DFT results

PBE predicts that trigonal In3Al2GaP3As3 (P31m) has a harmonic average of the effective mass of holes over crystal directions of 0.125 m₀, a Voigt–Reuss–Hill shear modulus of 33.34 GPa, a Young's modulus E in the Hill approximation of 84.59 GPa, a frequency of the highest optical mode at Γ in the computed cell of 357.9 1/cm, a mixing energy relative to InGaPAs and InAlPAs in the P3m1 structure of 1.073 meV atom⁻¹ and an isotropic Poisson ratio (VRH) of 0.269. PBE predicts that rhombohedral Cs2H6SnO6 (R-3) has a mean clamped-ion dielectric constant of 2.748, an orientationally averaged refractive index in the long-wavelength limit of 1.657 and an extraordinary minus ordinary refractive index of 0.026. PBE gives a (110)-oriented rock-salt calcium selenide surface (Fm-3m) (8.4 Å film) a valence band maximum below the vacuum level of 4.5 eV. r2SCAN gives MgZnSiGeO6 (R3) a mixing energy relative to MgZnGe2O6 and MgZnSi2O6 in the R3 structure of 6.005 meV atom⁻¹. rev-vdW-DF2 predicts that a 2D form of α-germanium monosulfide (1 layer) has a cleavage energy of 0.5 J/m2. PBEsol predicts that the (0001) surface of β-MoSi2 (P6222) (13.1 Å film) has a surface energy per unit area of 2.3 J/m2. HSE06@PBE gives neutral Ge on the Si site (Ge_Si) in monoclinic GeSiO4 (P2_1) (24-atom cell) a calculated max. energy gap near EF of 5.655 eV and a calculated HOMO-LUMO energy gap ΔEHL of 5.655 eV. PBE gives a 2D form of Zr3SeS5 (remark: doubtful: it includes the strain energy of another functional's geometry) a mixing energy relative to isostructural ZrSe2 and ZrS2 sheets of -0.806 meV atom⁻¹.